Crystal	Symmetry	Case	Functional	Remark	Result
bare wurtzite ZnO(10-10)	-	surface Zn atom (bonded to 3 O, and to Cl of the adsorbate; 0.1 Å below the adsorbate-free surface's top heavy atom; one of 2 alike) beside intact adsorbed HfCl4, coverage 0.75 per nm²	r²SCAN+rVV10	-	smallest bond length d(Zn–O) 1.90 angstrom; distance from Zn to its farthest bonded O neighbor 2.07 angstrom; surface–adsorbate Zn–Cl bond length 2.34 angstrom
shorted metal-ferroelectric-metal structure of Pca2_1 HfO2(111) with Ru(0001) as top and bottom electrodes	-	6 cation planes thick, hcp Ru strained to fit the film, abrupt single-domain model, polarization counted from cubic fluorite, with 1/2 O removed for each outermost cation at its top interface	RPBE on r²SCAN+rVV10 geometries	not checked against measurements; such voltages were far off in lab checks, mostly with the wrong sign	built-in voltage Vbi (top minus bottom electron barrier, D = 0) -0.24 V
2H-tungsten disulfide	P6_3/mmc	Mo–vacancy complex (Mo_{W}–Vac_{S}), 2H structure, lattice parameters fixed at measured values, net charge 0	DFT-r2SCAN	-	S Bader charge (mean of 2 atoms, 3.9 Å from defect centre) -0.69 e; S Bader charge (mean of 2 atoms, 4.0 Å from defect centre) -0.66 e; W Bader charge (mean of 2 atoms, 4.1 Å from defect centre) 1.35 e; S Bader charge (mean of 2 atoms, 4.6 Å from defect centre) -0.66 e
zinc-blende silicon carbide	-	Ag dopant on a Si site, 3C polytype, charge -2, spin 1/2, about C3v symmetry, nucleus: C with 3 Si at 1.83 to 1.84 Å and 1 Ag at 2.16 Å, with the most spin	DD-PBE0 on HSE06 geometries	-	carbon-13 contact hyperfine coupling 43.2 MHz; ¹³C anisotropic hyperfine parameter b (A∥ = a + 2b) 37.2 MHz; spin density integrated over the atom's Voronoi cell 0.387 electrons
wurtzite AlN	P63mc	Ti on Al's site next to Zn on Al's site, charge -1, spin 1/2, about Cs symmetry	DD-PBE0 on HSE06 geometries	-	net unpaired spin on all aluminum atoms combined 0.05 electrons; net unpaired spin on all nitrogen atoms combined 0.07 electrons; net unpaired spin on all titanium atoms combined 0.88 electrons; net unpaired spin on all zinc atoms combined 0.00 electrons
α-cristobalite SiO2(101) surface with 4.9 single silanol groups per nm²	-	band of the antisymmetric Si-H stretch of SiH2 bonded to Cl and O (one mode per cell) at the reacting site after the step O-SiMe3* + SiH2Cl2 → O-SiH2Cl* + SiMe3Cl (earlier: SiMe3(NMe2) binds at O-H and loses NMe2 as HNMe2), 1.6 nm² per periodic cell	DFT-PBEsol	not checked against measurements; the product may have lower forms; rough, from few k-points	sum of the two in-plane components of the infrared intensity per cell 100 km/mol
c-boron arsenide	-	As–C complex (As_{B}–C_{As}), charge -1, C3v symmetry, local vibrational mode: the highest of 4, 2-fold degenerate	DFT-r2SCAN	the cell may be too small; may depend on the cell's size and k-points	¹²C→¹³C isotope shift of the harmonic frequency for the defect's C atom -19.2 cm^-1
m-zirconia	-	Al–Ga complex (Al_{Zr}–Ga_{Zr}), charge -2, atom: Al with 6 O at 1.87 to 2.24 Å, part of the defect	HSE06 ΔSCF on r²SCAN geometries	such values missed their lab check, which had only other elements	Al 2p XPS chemical shift vs. Al on the Zr site (q = -1) -0.41 eV
reactant complex of the gas-phase protolysis Pt(MeCp)(CH3)Cl2 + HCl → Pt(MeCp)Cl3 + CH4	-	singlet state	ωB97X-D3(BJ)	-	entropy minus the summed entropies of the isolated reactants, all at 1 bar and 298 K -134.4 J/(mol K); q_Hirshfeld (first reactant fragment) 0.08 e
CH2C(CH)CH2/RuAl(110) with mixed Al/Ru termination	-	-	RPBE//rev-vdW-DF2	the same calculation in rev-vdW-DF2 missed its lab check	ΔE_form (ref. CH4(g) and H2(g)) 4.87 eV
clean InP(110) surface	-	reaction Zn(CH3)2(g) → ZnCH3* + CH3* (dissociative adsorption; ZnCH3 goes to the P atom and CH3 to the In atom) at two top atoms that face each other across a trough (bare In and bare P), in-plane supercell area 1.47 nm²	HSE06-D3(BJ)//r²SCAN+rVV10	r2SCAN+rVV10 missed its lab check on barriers	activation energy with respect to the adsorbed reactant 0.20 eV; saddle-point energy relative to the separated reactants -0.85 eV; energy barrier of the reverse step 0.15 eV; overall activation energy, largest rise from any state to a later one 0.20 eV
ferroelectric orthorhombic hafnium oxide	-	Ti dopant on a Hf site, charge +2, spin 1, about C1 symmetry, nucleus: Hf with 7 O at 2.09 to 2.21 Å, 2.17 Å from the atom with the most spin	DFT-HSE06	hardly checked against measurements for such a metal; a lower, rearranged state exists; the electron may be partly the host's own; the isotropic part lacks core polarization	¹⁷⁷Hf Fermi contact hyperfine interaction -9.81 MHz; ¹⁷⁷Hf anisotropic hyperfine parameter b (A∥ = a + 2b) -0.40 MHz
V_O defect in amorphous In-Ga-Mg oxide, In/Ga/Mg = 1/1/1	-	site mean	HISS	a learned potential made the glass; not checked against measurements; in r2SCAN it would probably ionise first at most sites; a larger cell would probably lower r2SCAN's barrier at most sites	lowest single-hop barrier, charge 0, vacancy moving 2.05 eV
aluminum arsenide	-	C–H complex (C_{As}–H_{i}), net charge 0 e	DFT-r2SCAN	-	Al Bader charge (mean of 3 atoms, 2.2 Å from defect centre) 2.07 e; Bader atomic charge at a single Al site (distance to defect centre: 2.7 Å) 1.92 e; As Bader charge (mean of 7 atoms, 3.9 Å from defect centre) -1.98 e; As Bader charge (mean of 3 atoms, 4.2 Å from defect centre) -1.99 e
single Ti atom adsorbed at an A-type, square-microfaceted step of Rh(111)	-	-	transition-state theory on r²SCAN+rVV10 with PBEsol's prefactor	this method missed its lab check on barriers; the slab's magnetism may be an artefact	k_terrace per path for hopping (T = 25 °C) 2.4e+07 s⁻¹; k_terrace per path for hopping (T = 100 °C) 2.6e+08 s⁻¹; k_terrace per path for hopping (T = 250 °C) 3.8e+09 s⁻¹; k_terrace per path for hopping (T = 400 °C) 1.7e+10 s⁻¹
single B atom on a pristine freestanding 1H-WS2 monolayer	-	-	rev-vdW-DF2 on r²SCAN+rVV10 geometries	r2SCAN+rVV10 missed the one such barrier measured; bonds of the sheet break open; only between two bound sites, not for getting free; partly strain, at r2SCAN+rVV10's lattice constant	activation energy for crossing the sheet from the site where it lands 0.41 eV
intermediate state in Sc-O bond cleavage by HF(aq) in Sc2O3 modeled as the cluster Sc(OH)2(H2O)-OSc(OH)2(H2O)	-	3 further explicit waters, etchant at 1 mol/L, a path on which the metal first binds the new group; at this point: with the bond whole and a new group other than water on the metal	B3LYP-D4/C-PCM	-	distance between the central Sc and the leaving O 2.081 angstrom; internuclear separation R(Sc–F) of the new bond 1.954 angstrom; new bond–leaving group bond angle 96 deg
gaseous FeH2(CO)	-	name: carbonyldihydridoiron	binary-encounter-Bethe (BEB) theory on G0W0 levels//ωB97X-D3(BJ)	not checked against measurements; a ground state's spin is unsure	maximum total electron-impact ionization cross section 7.60 Å²; electron energy at which the ionization cross section peaks 88 eV
metathesis reaction HfCl4 + Ga(CH3)3 → Hf(CH3)Cl3 + Ga(CH3)2Cl in the gas phase	-	-	collision-limit rate theory on PBE0-D3(BJ)//ωB97X-D3(BJ)	not checked against measurements; no saddle was found, and the real rate may be far lower	common logarithm of an upper bound on the second-order rate coefficient in cm³ molecule⁻¹ s⁻¹ at 100 °C in the infinite-pressure limit -13.2; common logarithm of an upper bound on the second-order rate coefficient in cm³ molecule⁻¹ s⁻¹ at 200 °C in the infinite-pressure limit -12.2; common logarithm of an upper bound on the second-order rate coefficient in cm³ molecule⁻¹ s⁻¹ at 300 °C in the infinite-pressure limit -11.5; common logarithm of an upper bound on the second-order rate coefficient in cm³ molecule⁻¹ s⁻¹ at 400 °C in the infinite-pressure limit -10.9
the reaction Cu(hfac)2(g) + 5 H2(g) + 8 O2(g) → Cu(s) + 10 CO2(g) + 12 HF(g)	-	hfac: hexafluoroacetylacetonate	ωB97M(2) with measured sublimation enthalpies	the same calculation in ωB97M-V missed its lab check	ΔH_298K for the reaction -41.54 eV
atomic Br adsorbed on Al-terminated D023-ZrAl3(110)	-	-	detailed balance with unit sticking on rev-vdW-DF2	this method missed its lab check on binding energies	log10 of the desorption rate constant in s⁻¹ at 200 °C -24.1; log10 of the desorption rate constant in s⁻¹ at 300 °C -17.5; log10 of the desorption rate constant in s⁻¹ at 400 °C -12.8
clean Si0.5Ge0.5(100) with the p(2×2) buckled-dimer reconstruction	-	one impact of a neutral 50 eV Ar atom, impinging along the normal, 0.1 Å from the highest Si atom, its line 0.10 Å from an Si 0.9 Å down and 1.97 Å from an Ge 3.1 Å down, 0 K slab, depth counted downward from the host's highest atom, negative above it	r²SCAN molecular dynamics	the slab is thin for this impact; one trajectory, not a mean	instantaneous depth of the bombarding particle 0.8 fs into the trajectory -3.02 angstrom; instantaneous depth of the bombarding particle 5 fs into the trajectory -2.37 angstrom; instantaneous depth of the bombarding particle 9.2 fs into the trajectory -1.72 angstrom; instantaneous depth of the bombarding particle 13.4 fs into the trajectory -1.07 angstrom; instantaneous depth of the bombarding particle 17.9 fs into the trajectory -0.43 angstrom; instantaneous depth of the bombarding particle 20.1 fs into the trajectory -0.21 angstrom
alpha-alumina	-	Ni interstitial defect, charge +1, spin 1/2, about Ci symmetry, nucleus: Ni with 6 O at 2.01 to 2.13 Å and 2 Al at 2.18 Å, part of the defect and with the most spin	PBEsol on HSE06 geometries	-	spin density integrated over the atom's Voronoi cell 0.836 electrons
antipolar orthorhombic (Pbca) HfO2 with Y on 12.5% of the cation sites and compensating vacancies on 3.12% of the O sites, with the dopants filling adjacent cation planes in turn, normal to the polar phase's c axis	-	stress-free, Hf28Y4O62 cell	r²SCAN+rVV10	-	Y effective coordination number 6.7; average first-shell bond length of Y 2.299 angstrom; Hf effective coordination number 6.6; average first-shell bond length of Hf 2.127 angstrom; O effective coordination number 3.4; average first-shell bond length of O 2.139 angstrom
*CHC(O)CC(O)O → *CHC(O)CCO + *O over Ir(100)	-	-	rev-vdW-DF2	not checked against measurements	energy change of the surface reaction, each species adsorbed on its own 0.36 eV
2H polytype of WSe2 (P63/mmc) with oxygen replacing 6.25% of the selenium (2.0×10²¹ dopant atoms per cm³)	-	bulk layered structure, periodically repeated neutral impurities, r2SCAN+rVV10 lattice of the pure host, spin-orbit coupling not included	TASK on r²SCAN+rVV10 geometries	not checked against measurements	VBM shift upon doping, with host-core alignment 0.182 eV; Bloch character retained by the valence band edge 84 %; percentage contribution of oxygen to the valence band maximum (VBM) 7.8 %; CBM shift upon doping, with host-core alignment 0.122 eV; Bloch character retained by the conduction band edge 89 %; O contribution to the conduction band minimum 1.2 %
reaction CN* → C* + N* on Al/Cu-terminated θ-CuAl2(101)	-	-	rev-vdW-DF2	not checked against measurements; the surface itself rearranges	energy change of the surface reaction, each species adsorbed on its own -0.63 eV
anatase (titanium dioxide)	-	Al dopant on a Ti site, total spin moment of 1 μB in the 0 charge state and 0 μB in the -1 charge state	DD-r²SCAN	the same atoms are lower as another defect; such barriers missed their lab check, and real ones can be far lower	electron capture barrier Eb (classical, CCD, initial charge state q = 0) 0.34 eV
zircon-type hafnium silicate	-	P–vacancy complex (P_{Si}–Vac_{O}), charge 0, spin 1/2, about Cs symmetry, nucleus: Si with 4 O at 1.63 Å, 7.21 Å from the atom with the most spin	PBEsol on HSE06 geometries	this charge is never the stable one; the isotropic part lacks core polarization	²⁹Si a_iso -13.5 MHz; axial component b of the ²⁹Si hyperfine tensor (A∥ = a + 2b) -0.69 MHz
wurtzite GaN	P63mc	interstitial Ta, net spin 1 μB at charge +2 and 0 μB at charge +1, in a metastable form at charge +2	DFT-HSE06	the same atoms are lower as another defect; other motions may carry the capture; such barriers missed their lab check, and real ones can be far lower	Eb (Marcus), hole capture, q = +1 0.44 eV
ordered Hf0.5Zr0.5O2	Pc	La–H complex (La_{Hf}–H_{i}), polar orthorhombic phase, Hf and Zr in alternate (001) planes, charge +1, spin 1/2, about C1 symmetry, nucleus: Zr with 7 O at 2.01 to 2.35 Å, 2.11 Å from the atom with the most spin	r²SCAN on HSE06 geometries	a lower, rearranged state exists	e²qQ/h (⁹¹Zr) -15.9 MHz; spin density integrated over the atom's Voronoi cell -0.011 electrons
freestanding (101)-oriented tetragonal ZrO2 (P42/nmc) thin film with a thickness of 6 cation layers	-	bare surfaces, dopants in the second cation plane, 1 Ta_Zr and 1 N_O per 45 Å² cell, indexing cell 3.6 × 3.6 × 5.2 Å	PBEsol on r²SCAN+rVV10 geometries	not checked against measurements	Ta incorporation energy (source: monoclinic TaON, sink: monoclinic ZrO2) 0.492 eV per Ta; doping-induced shift of the dopant-side vacuum level relative to the far-side vacuum level -0.75 eV